Computed values

Task: estimate the r²SCAN result for HfTiNb$_6$ (space group Cmmm).
Answer: ΔE$_f$ 0.1 eV/atom

Task: estimate the r2SCAN+U+rVV10 result for HgTi2I6 (space group C2/m).
Answer: Ti-projected spin moment magnitude from a calculation with spin-orbit coupling 0.97 μ_B and net spin moment μ$_S$ from a spin-orbit calculation 2.01 μB per formula unit